First-principles data

| compound | symmetry | case | method | result |
|---|---|---|---|---|
| wurtzite MgTe(11$\bar{2}$0) | - | film thickness 9.2 Å | PET-OMAD-S+D3(BJ) (machine-learned potential) | γ$_{surf}$ 0.50 J/m² |
| hexagonal MoVN$_{2}$(11$\bar{2}$0) | P$\bar{6}$m2, #187 | film thickness 6.9 Å | DFT-PBEsol | vacuum work function 3.92 eV |
| tetragonal TaVGeSi$_{3}$ | P4mm, #99 | - | PW91 | mean density of states in a window of roughly ±0.4 eV centred on E$_{F}$ 0.360 states/eV per atom |
| hexagonal ZrN(10$\bar{1}$0) | P6$_{3}$/mmc, #194 | film thickness 8.2 Å | DFT-PBEsol | mean NN distance 2.229 Å; geometric slab thickness excluding atomic radii 6.696 Å; minimum interatomic distance 2.169 Å |